Calculated properties

At the DFT-PBEsol level, Co in P63/mmc (in hydrostatic tension) (remark: past the first instability in PBEsol) shows a μ per 2-atom cell, 20% average linear strain of 3.84 μ_B.